DFT results

Ga2SbP [I-42d]; HSE06; volume: 24.2 Å^3/atom
MnTi7O16 [P-1]; r2SCAN (remark: the magnetic order is undecided); maximum on-site magnetic moment: 2.47 μ_B; magnetization: 0.14 T; energy of the lowest non-ferromagnetic order relative to the ferromagnetic state: 0.0 meV per magnetic atom
C$_2$Lu$_3$ [No. 12], (20$\bar{1}$) surface plane; r2SCAN; surface formation energy: 1.14 J m-2
Bi$_8$InO$_{48}$RhSc$_6$Sr$_{16}$ [No. 2], (001) surface plane; r2SCAN; surface formation energy: 1.12 J m-2
LiAlC [F-43m]; TASK; computed E$_g$,dir^TASK − E$_g$,fund^TASK: 2.73 eV
Cu$_{14}$MgO$_{16}$ [No. 1]; r2SCAN+U+rVV10; net magnetic moment μ: 0.00 μB per atom
GaNbO2 [P-6m2]; r2SCAN; net magnetic moment μ: 0.00 μB per atom
Cu$_3$Ir$_4$O$_{12}$ [No. 204], (310) surface plane; RPBE; ΔE_H (RPBE): -1.30 eV
Ge$_4$O$_{32}$RhSbSn$_{10}$ [No. 1]; HSE06; formation energy from the elements: -1.60 eV per atom
AsHg$_2$K$_{12}$Te$_5$ [No. 166]; DD-r2SCANH with spin-orbit coupling; computed band gap: 1.89 eV
AlGeO$_6$Sb [No. 102]; G0W0 from r2SCAN (with r2SCAN's spin-orbit coupling added); computed smallest direct gap from G0W0 with spin-orbit coupling: 4.79 eV; lowest direct bandgap relative to the fundamental bandgap (one-shot GW with spin-orbit interaction): 0.00 eV
LaLuTiO5 [Pnma]; HSE06; formation energy from the elements: -3.53 eV per atom
Ag$_5$CuHg$_2$Pd$_8$ [No. 123]; r2SCAN; formation energy from the elements: -0.12 eV per atom
Cu$_2$Ga [No. 160]; r2SCAN; volume: 12.7 Å^3/atom
Ca$_3$La$_2$O$_{14}$Sb$_3$ [No. 12]; r2SCAN (remark: 62% if the elements aren't told apart); Wulff area fraction of the main facet family: 41 %
As$_4$Cs$_4$In$_2$Mg [No. 49]; r2SCAN; volume: 37.7 Å^3/atom
GeHgIn$_2$P$_4$ [No. 111]; PBEsol; K$_0$: 70 GPa
PdAsSe [P213], (100) surface; r2SCAN; ΔE$_{ads}$ of undissociated H$_2$S at the r²SCAN level: -0.27 eV
Cd4ZnO5 [I4/m], F on O's site; the study of a defect (r2SCAN+rVV10, against HSE06's band edges); defect formation energy E$_f$ (E$_F$ at midgap, most favorable chemical potentials): -1.44 eV
FeRh$_2$Zn [No. 225]; r2SCAN; K$_0$: 210 GPa
LuO$_4$W [No. 13], (11$\bar{1}$) surface plane; r2SCAN+U+rVV10; surface formation energy: 1.14 J m-2
Li$_2$O$_4$SiSr [No. 40], (100) surface plane; r2SCAN (remark: may be polar); surface formation energy: 2.45 J m-2
ordered Hg$_{0.45}$Cd$_{0.55}$Te$_{0.2}$S$_{0.8}$ [No. 81]; r2SCAN+rVV10; elastic shear modulus: 15 GPa; Young's modulus: 40 GPa
TlRh2O4 [Fd-3m]; r2SCAN; volume: 13.1 Å^3/atom
Li3TiTaSi2O10 [Cmme]; PBEsol; volume: 10.7 Å^3/atom
CuHfKS$_3$ [No. 63]; DD-RSH-CAM with spin-orbit coupling; computed excess of the smallest direct bandgap over the fundamental bandgap at the DD-RSH-CAM level: 0.07 eV
AsC$_4$Th$_3$ [No. 121]; r2SCAN+rVV10; formation energy from the elements: -0.58 eV per atom
CoNi$_3$Pt$_2$ [No. 13]; r2SCAN; formation energy from the elements: -0.07 eV per atom
Al3V3O8 [R-3m]; r2SCAN (remark: the magnetic order is undecided); energy of the lowest non-ferromagnetic order relative to the ferromagnetic state: -197 meV per magnetic atom
AgGaTe$_2$ [No. 115]; r2SCAN; elastic shear modulus: 17 GPa; Young's modulus: 45 GPa
Ag$_{12}$Cu$_{10}$I$_{32}$Li$_{12}$Te$_3$ [No. 3], (001) surface plane, slab: large; r2SCAN; H adsorption energy (r2SCAN): 1.05 eV; r²SCAN adsorption energy of CO: -0.92 eV; r2SCAN adsorption energy of H relative to that of CO: 1.97 eV
As$_2$RaZn$_2$ [No. 139]; the study of doping limits (r2SCAN+rVV10, against HSE06's band edges); p-type pinning level E$_{pin}$ − E$_{VBM}$: -0.87 eV; n-type doping limit below the CBM: -0.41 eV